Calculated properties

Task: estimate the DD-r2SCANH result for Al5InP2As4 [P3m1] (+2% uniaxial strain along [1-100], other dimensions held).
Answer: calculated smallest direct gap 2.109 eV

Q: What does DFT (PBEsol) give for Fe7Co5PtNi [P4mm, No. 99] (under an applied pressure of 20 GPa)?
A: The magnetic moment is 1.98 μB per atom.

Q: What does rigid-ion Morse (force field) give for Ca3GeO5 [P-43m, No. 215]?
A: The volume is 14.8 Å³ per atom.

Q: What does B1WC give for BeCd5Te6 [P3m1, No. 156]?
A: The calculated band gap is 1.66 eV.

Q: What does WC give for LaCr2AlO6 [R3, No. 146] (remark: not the ground state)?
A: The largest spin moment on one atom is 2.689 μB.

Q: What does LAK give for YIrP [P-6m2, No. 187]?
A: The calculated band gap is 0.00 eV.

Task: estimate the PET-MAD-S 1.6 (machine-learned potential) result for AgPd2Zn [Fm-3m, No. 225] (starting from the I4/mmm structure).
Answer: volume 15.1 Å³ per atom

Task: estimate the SG4 result for ZrPdSi [P-62m, No. 189].
Answer: density of states within about 0.2 eV of the Fermi level 0.434 states/eV per atom